DFT results

Task: estimate the r2SCAN result for BeO (space group P63/m).
Answer: bulk modulus 179 GPa
Experimentally, BeO (P63mc) has a bulk modulus of 214 GPa (room temperature or extrapolated to static limit).

Q: What does PBEsol give for NaTaO₂ (space group P6₃/mmc)?
A: The bulk modulus is 165 GPa.

Q: What does PET-MAD-S 1.6 (machine-learned potential) give for W₂IrPt (space group Cmmm)?
A: The bulk modulus is 279 GPa.

Task: estimate the MACE-MPA-0 (machine-learned potential) result for Mg₃Au₂In (space group P4/mmm).
Answer: bulk modulus 54 GPa

Q: What does SevenNet-0 (machine-learned potential) give for LaPdMnGe₂ (space group I-4m2)?
A: The bulk modulus is 79 GPa.

Task: estimate the PET-OMat-S (machine-learned potential) result for strontium thioaluminate (space group I422).
Answer: bulk modulus 36 GPa

Q: What does HSE06 give for ordered AlSb₀.₇₅As₀.₂₅ (space group R-3m)?
A: The bulk modulus is 73 GPa.

Task: estimate the PET-MAD-S 1.6 (machine-learned potential) result for Tl₂In₃Cl₂Br₃ (space group Cm).
Answer: bulk modulus 20 GPa

Task: estimate the PET-MAD-S 1.6 (machine-learned potential) result for BaSrAg₂Te₂F₂ (space group P4mm).
Answer: bulk modulus 49 GPa

Task: estimate the PBEsol result for Fr2AsOClF4 (space group I4mm).
Answer: bulk modulus 12 GPa

Q: What does PBEsol give for SrMg₃Ag₂ (space group P6/mmm)?
A: The bulk modulus is 44 GPa.

Task: estimate the r2SCAN result for Ta3Ag (space group Pm-3n).
Answer: bulk modulus 196 GPa

Task: estimate the PBEsol result for Zr2WTa3 (space group R-3m).
Answer: bulk modulus 176 GPa

Q: What does PET-OMAD-S (machine-learned potential) give for NbMoSi (space group P-62m)?
A: The bulk modulus is 203 GPa.

Q: What does MACE-MPA-0 (machine-learned potential) give for Ta₄CN₃ (space group Pm)?
A: The bulk modulus is 284 GPa.

Task: estimate the PBEsol result for Mg₂PtSn (space group P6₃/mmc).
Answer: bulk modulus 92 GPa

Q: What does HSE06 give for Sc₃Au₂Zn (space group P4/mmm)?
A: The bulk modulus is 98 GPa.

Task: estimate the MACE-MPA-0 (machine-learned potential) result for Ni₂CuAl (space group I4/mmm).
Answer: bulk modulus 164 GPa

Task: estimate the r2SCAN result for LaAsS₂ (space group Cm).
Answer: bulk modulus 24 GPa

Q: What does r2SCAN+D3(BJ) give for ReMo₃S₄Se₂Te₂ (space group P3m1)?
A: The bulk modulus is 53 GPa.

Task: estimate the PET-MAD-S 1.6 (machine-learned potential) result for SrZnSi (space group I4₁md).
Answer: bulk modulus 54 GPa

Task: estimate the PBEsol result for Hf₂MoPd (space group P4/mmm).
Answer: bulk modulus 170 GPa

Q: What does PBEsol give for V₄InSnC₂ (space group P-6m2)?
A: The bulk modulus is 170 GPa.

Task: estimate the PET-OMat-S (machine-learned potential) result for ordered AgBr₀.₇₅I₀.₂₅ (space group I-42m).
Answer: bulk modulus 27 GPa